DFT results

| Formula | Case | Functional | Remark | Product-state energy referenced to the isolated neutral passivated defect and gaseous H2O [eV] |
|---|---|---|---|---|
| Si DB with N_2O backbonding near the Si4O5N2/Si(001) interface | 4.1 Å into the amorphous Si4O5N2 from interface 1, total charge 0, reaction: Si-F + H2O → Si-OH + HF | HSE06 | one path at one site in one model; an end point may not be fully relaxed; the products have a lower arrangement; not checked against measurements | 0.81 |
| Si DB with Si_2O backbonding near the interface of HfO2/SiO2/Si(001) | 0.5 Å into the Si from interface 4, the lower (001) face of Si against SiO2, total charge 0, reaction: Si-H + H2O → Si-OH + H2 | r2SCAN | one path at one site in one model; the products have a lower arrangement; not checked against measurements | -0.36 |
| •Ga≡N3 defect near the Al2O3/Al0.25Ga0.75N(0001) interface | 0.9 Å into the Al0.25Ga0.75N from interface 1, the Ga face, (0001), of Al0.25Ga0.75N against Al2O3, total charge 0, reaction: Ga-H + H2O → Ga-OH + H2 | HSE06 | one path at one site in one model; the products have a lower arrangement; not checked against measurements | 0.68 |
| a Si dangling bond (backed by two O and one Si) near the interface of SiO2 on Si(110) | 1.4 Å into the amorphous SiO2 from interface 1, total charge 0, reaction: Si-H + H2O → Si-OH + H2 | r²SCAN+rVV10 | one path at one site in one model; the products have a lower arrangement; not checked against measurements | -0.71 |
| Si dangling bond with two Ge back bonds and one O back bond near the interface between a HfO2/SiO2 stack and Si0.75Ge0.25(001) strained to the Si lattice constant | 0.4 Å into the Si0.75Ge0.25 from interface 4, the lower (001) face of Si0.75Ge0.25 against SiO2, total charge 0, reaction: among the atoms of Si-Cl + H2O, a step that breaks Si-Cl and forms Si-O, Hf-Cl and Cl-H | HISS | one path at one site in one model; not checked against measurements | -0.72 |
| dangling bond of Si3≡Si• type near the Si(001)/Al2O3 interface | 0.9 Å into the Si from interface 1, the upper (001) face of Si against Al2O3, total charge 0, reaction: Si-H + H2O → Si-OH + H2 | HSE06 | one path at one site in one model; an end point may not be fully relaxed; the path dips below its end; not checked against measurements | 0.02 |
| C DB (C3≡C•, central C on a top-layer Si site) near the SiO2/4H-SiC interface (polar faces, model 4) | 0.9 Å into the 4H-SiC from interface 1, the Si face, (0001), of 4H-SiC against SiO2, total charge 0, reaction: C-H + H2O → C-OH + H2 | HISS | one path at one site in one model; the products have a lower arrangement; not checked against measurements | 3.21 |
| a Ge dangling bond (backed by three Ge) near the interface of GeO2 on Ge(001) | 0.9 Å into the Ge from interface 1, total charge 0, reaction: Ge-H + H2O → Ge-OH + H2 | HISS | one path at one site in one model; the products have a lower arrangement; not checked against measurements | 1.08 |